Calculated properties

BEEF-vdW run on Mg₂Ag₆B (#225) finished: energy of formation = 0.1 eV per atom
PET-OMAD-S (machine-learned potential) run on Pb₇S₅Se₂ (#166) finished: energy of formation = -0.5 eV per atom
HSE06 hybrid DFT run on MoV₂TaC₄ (#160) finished: energy of formation = -0.4 eV per atom
optB88-vdW run on Hf₄CuC₂S (#187) finished: energy of formation = -1.0 eV per atom
MS2 run on AgCuGa₂SeSTe₂ (#1) (remark: doubtful: it includes the strain energy of another functional's geometry) finished: energy of formation = -0.3 eV per atom
r2SCAN+rVV10 run on Sr₃Ga₂O₆ (#139) finished: energy of formation = -2.7 eV per atom
MS-PBEl run on W2Ni (I4/mcm) finished: energy of formation = 0.1 eV per atom
GGA-PBEsol run on InGaAl₂N₄ (#111) finished: energy of formation = -0.9 eV per atom